Calculated properties

| crystal | symmetry | method | remark | energy of mixing ΔE_mix (reference states: RuCo₄Cu₃ and FeCo₄Cu₃, both in space group Pmmm) [meV atom⁻¹] |
|---|---|---|---|---|
| FeRuCo8Cu6 | Fmmm | DFT (r2SCAN) | doubtful: it includes the strain energy of another functional's geometry | -1.506 |